DFT results

Compound, Symmetry, System, Theory, Remark, Result
LiTa3O8(110) on top of rhombohedral GeTe(11-20), -, -, r2SCAN+rVV10 with HSE06 band edges, this method missed its lab check, conduction offset (film less substrate) 0.16 eV
monoclinic MgSO4·H2O, C2/c, "O_i, in the growth regime where the defect forms most readily", r2SCAN with HSE06 band edges, -, formation energy with Fermi level at valence band top (charge +2) 1.02 eV